Simulation summary

amorphous In-Ga-O with In:Ga = 1:2, O atom (neighbours Ga at 1.86 Å (which has 4 O), Ga at 1.91 Å (4 O), In at 2.16 Å (5 O)), defect-free quenched configuration #1, spectral broadening 1 eV, measured ZnO peak used as the energy calibration standard | r2SCAN with a full core hole (remark: such values missed their lab check; a learned potential made the glass) | rising-edge energy at 0.25 Mb in the O K-edge absorption spectrum 532.46 eV | E_centroid (O K-edge XAS, 528–548 eV) 538.40 eV | E_peak (O K-edge XAS, peak 1 of 3) 534.0 eV | energy of the 2nd of 3 peaks in the O K-edge XANES 536.7 eV | O K-edge XAS peak energy E_peak (3rd of 3) 539.0 eV
amorphous InGaZnO_x (In/Ga/Zn molar ratio 2/3/1), O atom (neighbours Ga at 1.83 Å (which has 4 O), Ga at 1.85 Å (4 O), In at 2.19 Å (6 O)), defect-free quenched configuration #1, spectral broadening 1 eV, measured ZnO peak used as the energy calibration standard | LAK with a full core hole on r2SCAN geometries (remark: such values missed their lab check; a learned potential made the glass) | rising-edge energy at 0.25 Mb in the O K-edge absorption spectrum 532.58 eV | E_centroid (O K-edge XAS, 528–548 eV) 538.52 eV | O K-edge NEXAFS peak energy (sole peak) 535.8 eV
low-density a-InGaZnO4 model with ρ = 5.53 g·cm⁻³, mean spectrum of 8 random O atoms, defect-free quenched configuration #6, spectral broadening 1 eV, measured ZnO peak used as the energy calibration standard | r2SCAN with half a core hole (remark: such values missed their lab check; a learned potential made the glass) | rising-edge energy at 0.25 Mb in the O K-edge absorption spectrum 532.14 eV | E_centroid (O K-edge XAS, 528–548 eV) 538.99 eV | O K-edge NEXAFS peak energy (sole peak) 537.3 eV
amorphous In-Ga oxide (In:Ga = 1:5), O atom (neighbours Ga at 1.83 Å (which has 4 O), Ga at 1.86 Å (4 O), In at 2.07 Å (5 O)), defect-free, quenched sample 6, 1 eV broadening, energy scale calibrated to ZnO's measured peak | r2SCAN with half a core hole (remark: such values missed their lab check; a learned potential made the glass) | rising-edge energy at 0.25 Mb in the O K-edge absorption spectrum 532.74 eV | E_centroid (O K-edge XAS, 528–548 eV) 539.19 eV | E_peak (O K-edge XAS, peak 1 of 4) 535.9 eV | energy of the 2nd of 4 peaks in the O K-edge XANES 537.6 eV | O K-edge XAS peak energy E_peak (3rd of 4) 540.1 eV | O K-edge XANES peak energy (peak 4 of 4) 543.9 eV
amorphous In-Ga-Zn oxide (In:Ga:Zn = 1:3:2), O atom (of those within 4 Å) whose 1s level changes most at an O vacancy (charge 0) | r2SCAN with a full core hole (remark: such values missed their lab check; a learned potential made the glass; some sites include a lasting rearrangement of the glass) | ⟨E_onset⟩ of the O K edge (mean of 4 sites coordinated to 1 In + 2 Ga + 1 Zn, σ_abs = 0.25 Mb, broadening 1 eV, aligned to exp. ZnO peak) 532.24 eV | ⟨E_onset⟩ of the O K edge (mean of 3 sites coordinated to 1 In + 1 Ga + 1 Zn, σ_abs = 0.25 Mb, broadening 1 eV, aligned to exp. ZnO peak) 532.02 eV | O K-edge XAS centroid (528–548 eV, 1 eV broadening, calibrated to the measured ZnO peak, averaged over 32 sites) 538.68 eV | lowest O K-edge XAS centroid among 32 sites (528–548 eV window, 1 eV broadening, aligned to the experimental peak of ZnO) 538.27 eV | centre of gravity of the oxygen K-edge X-ray absorption from 528 to 548 eV, with 1 eV broadening and the energy scale set by the measured ZnO peak, largest of 32 site values 539.21 eV
amorphous In-Zn oxide (In:Zn = 1:1), O atom (of a hydroxyl; neighbours Zn at 2.03 Å (which has 5 O), In at 2.27 Å (6 O), In at 2.36 Å (5 O); H at 0.984 Å; 0.98 Å from the defect) at interstitial H (charge +1; as a hydroxyl; nearest metals Zn at 2.5 Å, Zn at 2.6 Å, Zn at 2.6 Å, In at 2.6 Å and In at 2.8 Å), 1 eV broadening, energy scale calibrated to ZnO's measured peak | r2SCAN with half a core hole (remark: such values missed their lab check; a learned potential made the glass) | rising-edge energy at 0.25 Mb in the O K-edge absorption spectrum 533.20 eV | E_centroid (O K-edge XAS, 528–548 eV) 540.02 eV | E_peak (O K-edge XAS, peak 1 of 2) 536.0 eV | energy of the 2nd of 2 peaks in the O K-edge XANES 540.6 eV
amorphous In-Zn-O with In:Zn = 5:1, O atom (neighbours In at 2.12 Å (which has 5 O), In at 2.19 Å (4 O), In at 2.33 Å (5 O), Zn at 2.37 Å (4 O); 2.43 Å from the defect) at an O vacancy (charge +2; the missing O was bonded to 3 In; nearest metals In at 2.3 Å, In at 2.5 Å, In at 2.8 Å, In at 3.2 Å and In at 3.2 Å), broadening of 1 eV, energy axis shifted so the ZnO peak matches experiment | LAK with a full core hole on r2SCAN geometries (remark: such values missed their lab check; a learned potential made the glass) | rising-edge energy at 0.25 Mb in the O K-edge absorption spectrum 531.20 eV | E_centroid (O K-edge XAS, 528–548 eV) 537.71 eV | E_peak (O K-edge XAS, peak 1 of 3) 532.3 eV | energy of the 2nd of 3 peaks in the O K-edge XANES 541.4 eV | O K-edge XAS peak energy E_peak (3rd of 3) 543.9 eV
amorphous Ga-Zn-O with Ga:Zn = 1:5, O atom (neighbours Zn at 1.98 Å (which has 4 O), Zn at 2.00 Å (4 O), Zn at 2.03 Å (4 O), Zn at 2.04 Å (4 O)), defect-free quenched configuration #4, spectral broadening 1 eV, measured ZnO peak used as the energy calibration standard | r2SCAN with half a core hole (remark: such values missed their lab check; a learned potential made the glass) | rising-edge energy at 0.25 Mb in the O K-edge absorption spectrum 531.89 eV | E_centroid (O K-edge XAS, 528–548 eV) 538.54 eV | E_peak (O K-edge XAS, peak 1 of 3) 535.2 eV | energy of the 2nd of 3 peaks in the O K-edge XANES 536.9 eV | O K-edge XAS peak energy E_peak (3rd of 3) 542.4 eV
amorphous In-Ga-Zn oxide (In:Ga:Zn = 3:1:1), O atom (neighbours In at 2.06 Å (which has 5 O), In at 2.12 Å (6 O), In at 2.17 Å (7 O)), defect-free, quenched sample 7, 1 eV broadening, energy scale calibrated to ZnO's measured peak | LAK with a full core hole on r2SCAN geometries (remark: such values missed their lab check; a learned potential made the glass) | rising-edge energy at 0.25 Mb in the O K-edge absorption spectrum 531.42 eV | E_centroid (O K-edge XAS, 528–548 eV) 538.35 eV | E_peak (O K-edge XAS, peak 1 of 3) 533.1 eV | energy of the 2nd of 3 peaks in the O K-edge XANES 537.2 eV | O K-edge XAS peak energy E_peak (3rd of 3) 540.9 eV
amorphous In-Zn oxide (In:Zn = 2:1), O atom (neighbours Zn at 1.93 Å (which has 4 O), Zn at 2.12 Å (4 O), In at 2.12 Å (5 O), In at 2.24 Å (6 O)), defect-free, quenched sample 6, 1 eV broadening, energy scale calibrated to ZnO's measured peak | r2SCAN with half a core hole (remark: such values missed their lab check; a learned potential made the glass) | rising-edge energy at 0.25 Mb in the O K-edge absorption spectrum 531.59 eV | E_centroid (O K-edge XAS, 528–548 eV) 538.55 eV | E_peak (O K-edge XAS, peak 1 of 3) 533.9 eV | energy of the 2nd of 3 peaks in the O K-edge XANES 536.8 eV | O K-edge XAS peak energy E_peak (3rd of 3) 539.4 eV
amorphous In-Zn-O with In:Zn = 1:5, O atom (of a hydroxyl; neighbours Zn at 1.99 Å (which has 4 O), Zn at 2.15 Å (4 O), Zn at 2.18 Å (5 O); H at 0.997 Å; 1.0 Å from the defect) at interstitial H (charge +1; as a hydroxyl; nearest metals Zn at 2.2 Å, Zn at 2.4 Å, Zn at 2.6 Å, Zn at 2.7 Å and In at 2.8 Å), broadening of 1 eV, energy axis shifted so the ZnO peak matches experiment | r2SCAN with a full core hole (remark: such values missed their lab check; a learned potential made the glass) | rising-edge energy at 0.25 Mb in the O K-edge absorption spectrum 533.60 eV | E_centroid (O K-edge XAS, 528–548 eV) 539.29 eV | E_peak (O K-edge XAS, peak 1 of 2) 536.9 eV | energy of the 2nd of 2 peaks in the O K-edge XANES 539.5 eV
amorphous InGaZnO_x (In/Ga/Zn molar ratio 10/1/1), O atom (neighbours Ga at 1.84 Å (which has 4 O), In at 2.02 Å (6 O), In at 2.10 Å (6 O); 2.98 Å from the defect) at an O vacancy (charge 0; the missing O was bonded to 2 Ga and 1 Zn; nearest metals Ga at 1.5 Å, Ga at 1.7 Å, Zn at 2.1 Å, Ga at 3.2 Å and In at 3.5 Å), broadening of 1 eV, energy axis shifted so the ZnO peak matches experiment | r2SCAN with half a core hole (remark: such values missed their lab check; a learned potential made the glass; it may ionize in a larger cell) | rising-edge energy at 0.25 Mb in the O K-edge absorption spectrum 532.01 eV | E_centroid (O K-edge XAS, 528–548 eV) 539.11 eV | E_peak (O K-edge XAS, peak 1 of 3) 533.5 eV | energy of the 2nd of 3 peaks in the O K-edge XANES 538.2 eV | O K-edge XAS peak energy E_peak (3rd of 3) 541.4 eV
amorphous Ga-Zn-O with Ga:Zn = 1:2, O atom (neighbours Zn at 1.94 Å (which has 3 O), Ga at 1.95 Å (4 O), Zn at 2.02 Å (4 O), Zn at 2.14 Å (5 O); 3.47 Å from the defect) at an O vacancy (charge +2; the missing O was bonded to 1 Ga and 3 Zn; nearest metals Zn at 2.3 Å, Zn at 2.4 Å, Zn at 2.7 Å, Ga at 3.0 Å and Ga at 3.5 Å), broadening of 1 eV, energy axis shifted so the ZnO peak matches experiment | r2SCAN with a full core hole (remark: such values missed their lab check; a learned potential made the glass) | rising-edge energy at 0.25 Mb in the O K-edge absorption spectrum 532.29 eV | E_centroid (O K-edge XAS, 528–548 eV) 538.60 eV | E_peak (O K-edge XAS, peak 1 of 4) 533.8 eV | energy of the 2nd of 4 peaks in the O K-edge XANES 536.2 eV | O K-edge XAS peak energy E_peak (3rd of 4) 538.1 eV | O K-edge XANES peak energy (peak 4 of 4) 546.0 eV
amorphous Ga2O3, O atom (neighbours Ga at 1.84 Å (which has 4 O), Ga at 1.84 Å (4 O), Ga at 1.90 Å (4 O)), defect-free, quenched sample 6, rearranged to a lower form, 1 eV broadening, energy scale calibrated to ZnO's measured peak | r2SCAN with half a core hole (remark: such values missed their lab check; a learned potential made the glass) | rising-edge energy at 0.25 Mb in the O K-edge absorption spectrum 533.53 eV | E_centroid (O K-edge XAS, 528–548 eV) 539.51 eV | O K-edge NEXAFS peak energy (sole peak) 537.4 eV
amorphous InGaZnO_x (In/Ga/Zn molar ratio 1/4/1), O atom (of those within 4 Å) whose 1s level changes most at an O vacancy (charge 0) | r2SCAN with a full core hole (remark: such values missed their lab check; a learned potential made the glass; some sites may ionize in a larger cell; some sites include a lasting rearrangement of the glass) | arithmetic mean of the oxygen K-edge onsets of 32 sites (defined at 0.25 Mb, 1 eV spectral broadening, energy axis calibrated with the measured ZnO peak) 532.13 eV | O K-edge XANES onset energy (minimum across 32 sites, 0.25 Mb cross-section criterion, 1 eV broadening, energy scale aligned with the measured ZnO peak) 531.32 eV | onset energy E_onset of the O K absorption edge at 0.25 Mb (largest of 32 site values, 1 eV broadening, calibrated against the measured ZnO peak) 533.22 eV | site-to-site variation in the oxygen K-edge onset (1σ, 32 sites) 0.47 eV | arithmetic mean of the oxygen K-edge onsets of the 8 sites whose bonding environment is 3 Ga (defined at 0.25 Mb, 1 eV spectral broadening, energy axis calibrated with the measured ZnO peak) 532.58 eV | site-averaged oxygen K-edge X-ray absorption onset for the 8 atoms bound to 1 indium and 2 gallium (taken at 0.25 Mb after 1 eV broadening and calibration to the experimental peak of ZnO) 532.09 eV
amorphous Ga-Zn-O with Ga:Zn = 2:1, O atom (of a hydroxyl; neighbours Ga at 1.89 Å (which has 4 O), Ga at 1.89 Å (4 O); H at 1.048 Å; 1.05 Å from the defect) at interstitial H (charge +1; as a hydroxyl; nearest metals Ga at 2.2 Å, Ga at 2.3 Å, Ga at 2.6 Å, Ga at 2.8 Å and Ga at 3.4 Å), broadening of 1 eV, energy axis shifted so the ZnO peak matches experiment | r2SCAN with a full core hole (remark: such values missed their lab check; a learned potential made the glass) | rising-edge energy at 0.25 Mb in the O K-edge absorption spectrum 533.79 eV | E_centroid (O K-edge XAS, 528–548 eV) 539.72 eV | E_peak (O K-edge XAS, peak 1 of 2) 538.4 eV | energy of the 2nd of 2 peaks in the O K-edge XANES 540.0 eV
amorphous Ga-Zn-O with Ga:Zn = 5:1, O atom (neighbours Ga at 1.83 Å (which has 4 O), Ga at 1.92 Å (4 O), Ga at 1.96 Å (5 O), Zn at 2.39 Å (5 O); 3.71 Å from the defect) at an O vacancy (charge +2; the missing O was bonded to 3 Ga; nearest metals Ga at 1.9 Å, Ga at 2.6 Å, Ga at 2.8 Å, Ga at 3.0 Å and Ga at 3.0 Å), broadening of 1 eV, energy axis shifted so the ZnO peak matches experiment | r2SCAN with a full core hole (remark: such values missed their lab check; a learned potential made the glass; includes a lasting rearrangement of the glass) | rising-edge energy at 0.25 Mb in the O K-edge absorption spectrum 532.89 eV | E_centroid (O K-edge XAS, 528–548 eV) 538.76 eV | E_peak (O K-edge XAS, peak 1 of 4) 534.2 eV | energy of the 2nd of 4 peaks in the O K-edge XANES 536.3 eV | O K-edge XAS peak energy E_peak (3rd of 4) 538.1 eV | O K-edge XANES peak energy (peak 4 of 4) 545.5 eV
amorphous InGaZnO_x (In/Ga/Zn molar ratio 1/2/1), O atom (neighbours Ga at 1.81 Å (which has 4 O), In at 2.01 Å (5 O), Zn at 2.48 Å (5 O)), defect-free quenched configuration #6, spectral broadening 1 eV, measured ZnO peak used as the energy calibration standard | r2SCAN with half a core hole (remark: such values missed their lab check; a learned potential made the glass) | rising-edge energy at 0.25 Mb in the O K-edge absorption spectrum 531.18 eV | E_centroid (O K-edge XAS, 528–548 eV) 538.50 eV | E_peak (O K-edge XAS, peak 1 of 3) 533.1 eV | energy of the 2nd of 3 peaks in the O K-edge XANES 537.1 eV | O K-edge XAS peak energy E_peak (3rd of 3) 546.7 eV
amorphous In-Zn oxide (In:Zn = 1:2), O atom (neighbours Zn at 1.96 Å (which has 4 O), Zn at 2.05 Å (4 O), In at 2.22 Å (6 O), In at 2.24 Å (5 O)), defect-free, quenched sample 1, 1 eV broadening, energy scale calibrated to ZnO's measured peak | r2SCAN with a full core hole (remark: such values missed their lab check; a learned potential made the glass) | rising-edge energy at 0.25 Mb in the O K-edge absorption spectrum 531.31 eV | E_centroid (O K-edge XAS, 528–548 eV) 538.59 eV | E_peak (O K-edge XAS, peak 1 of 2) 532.8 eV | energy of the 2nd of 2 peaks in the O K-edge XANES 537.8 eV
amorphous Ga-Zn-O with Ga:Zn = 1:1, O atom (of a hydroxyl; neighbours Ga at 1.88 Å (which has 4 O), Zn at 2.00 Å (5 O); H at 0.966 Å; 0.97 Å from the defect) at interstitial H (charge +1; as a hydroxyl; nearest metals Ga at 2.4 Å, Zn at 2.4 Å, Ga at 3.0 Å, Zn at 3.1 Å and Zn at 3.5 Å), broadening of 1 eV, energy axis shifted so the ZnO peak matches experiment | r2SCAN with half a core hole (remark: such values missed their lab check; a learned potential made the glass) | rising-edge energy at 0.25 Mb in the O K-edge absorption spectrum 534.25 eV | E_centroid (O K-edge XAS, 528–548 eV) 540.13 eV | E_peak (O K-edge XAS, peak 1 of 2) 537.3 eV | energy of the 2nd of 2 peaks in the O K-edge XANES 542.3 eV
amorphous InGaZnO_x (In/Ga/Zn molar ratio 3/2/1), O atom (neighbours Ga at 1.88 Å (which has 4 O), Zn at 1.97 Å (4 O), In at 2.05 Å (5 O); 2.72 Å from the defect) at an O vacancy (charge 0; the missing O was bonded to 1 In and 2 Ga; nearest metals Ga at 1.5 Å, In at 1.9 Å, Ga at 2.2 Å, Ga at 3.4 Å and Ga at 3.5 Å), broadening of 1 eV, energy axis shifted so the ZnO peak matches experiment | r2SCAN with half a core hole (remark: such values missed their lab check; a learned potential made the glass) | rising-edge energy at 0.25 Mb in the O K-edge absorption spectrum 531.57 eV | E_centroid (O K-edge XAS, 528–548 eV) 538.74 eV | E_peak (O K-edge XAS, peak 1 of 3) 534.6 eV | energy of the 2nd of 3 peaks in the O K-edge XANES 536.7 eV | O K-edge XAS peak energy E_peak (3rd of 3) 545.8 eV
amorphous InGaZnO_x (In/Ga/Zn molar ratio 1/1/2), O atom (neighbours Ga at 1.85 Å (which has 4 O), Zn at 1.92 Å (5 O), In at 2.04 Å (5 O); 3.28 Å from the defect) at an O vacancy (charge 0; the missing O was bonded to 1 In, 1 Ga and 2 Zn; nearest metals Ga at 1.6 Å, In at 1.6 Å, Zn at 2.7 Å, Zn at 2.9 Å and Ga at 3.1 Å), broadening of 1 eV, energy axis shifted so the ZnO peak matches experiment | LAK with a full core hole on r2SCAN geometries (remark: such values missed their lab check; a learned potential made the glass) | rising-edge energy at 0.25 Mb in the O K-edge absorption spectrum 531.56 eV | E_centroid (O K-edge XAS, 528–548 eV) 538.76 eV | E_peak (O K-edge XAS, peak 1 of 4) 532.6 eV | energy of the 2nd of 4 peaks in the O K-edge XANES 537.3 eV | O K-edge XAS peak energy E_peak (3rd of 4) 541.3 eV | O K-edge XANES peak energy (peak 4 of 4) 545.8 eV
amorphous InGaZnO_x (In/Ga/Zn molar ratio 1/3/6), O atom (neighbours Zn at 1.90 Å (which has 3 O), Zn at 1.97 Å (4 O), Zn at 2.02 Å (4 O), Zn at 2.05 Å (4 O); 2.74 Å from the defect) at an O vacancy (charge +2; the missing O was bonded to 1 Ga and 3 Zn; nearest metals Zn at 2.3 Å, Zn at 2.5 Å, Zn at 2.6 Å, Ga at 2.8 Å and Zn at 3.2 Å), broadening of 1 eV, energy axis shifted so the ZnO peak matches experiment | r2SCAN with a full core hole (remark: such values missed their lab check; a learned potential made the glass; includes a lasting rearrangement of the glass) | rising-edge energy at 0.25 Mb in the O K-edge absorption spectrum 532.16 eV | E_centroid (O K-edge XAS, 528–548 eV) 538.34 eV | E_peak (O K-edge XAS, peak 1 of 2) 534.1 eV | energy of the 2nd of 2 peaks in the O K-edge XANES 537.0 eV
amorphous InGaZnO_x (In/Ga/Zn molar ratio 5/1/6), O atom (neighbours Zn at 1.90 Å (which has 4 O), In at 2.13 Å (6 O), In at 2.17 Å (6 O), In at 2.40 Å (6 O)), defect-free quenched configuration #7, spectral broadening 1 eV, measured ZnO peak used as the energy calibration standard | r2SCAN with half a core hole (remark: such values missed their lab check; a learned potential made the glass) | rising-edge energy at 0.25 Mb in the O K-edge absorption spectrum 531.71 eV | E_centroid (O K-edge XAS, 528–548 eV) 538.49 eV | E_peak (O K-edge XAS, peak 1 of 3) 534.0 eV | energy of the 2nd of 3 peaks in the O K-edge XANES 538.9 eV | O K-edge XAS peak energy E_peak (3rd of 3) 544.8 eV
amorphous InGaZnO_x (In/Ga/Zn molar ratio 2/1/3), O atom (neighbours Zn at 1.93 Å (which has 3 O), Zn at 1.99 Å (4 O), Zn at 2.03 Å (4 O), Zn at 2.04 Å (4 O)), defect-free quenched configuration #7, spectral broadening 1 eV, measured ZnO peak used as the energy calibration standard | LAK with a full core hole on r2SCAN geometries (remark: such values missed their lab check; a learned potential made the glass) | rising-edge energy at 0.25 Mb in the O K-edge absorption spectrum 532.06 eV | E_centroid (O K-edge XAS, 528–548 eV) 538.15 eV | E_peak (O K-edge XAS, peak 1 of 3) 534.9 eV | energy of the 2nd of 3 peaks in the O K-edge XANES 537.2 eV | O K-edge XAS peak energy E_peak (3rd of 3) 541.7 eV
amorphous InGaZnO_x (In/Ga/Zn molar ratio 4/1/1), O atom (of a hydroxyl; neighbours Ga at 1.93 Å (which has 5 O), In at 2.25 Å (6 O); H at 0.971 Å; 0.97 Å from the defect) at interstitial H (charge +1; as a hydroxyl; nearest metals Ga at 2.3 Å, Ga at 2.6 Å, In at 2.7 Å, Zn at 3.2 Å and In at 3.2 Å), broadening of 1 eV, energy axis shifted so the ZnO peak matches experiment | LAK with a full core hole on r2SCAN geometries (remark: such values missed their lab check; a learned potential made the glass) | rising-edge energy at 0.25 Mb in the O K-edge absorption spectrum 533.76 eV | E_centroid (O K-edge XAS, 528–548 eV) 539.53 eV | E_peak (O K-edge XAS, peak 1 of 2) 535.5 eV | energy of the 2nd of 2 peaks in the O K-edge XANES 540.1 eV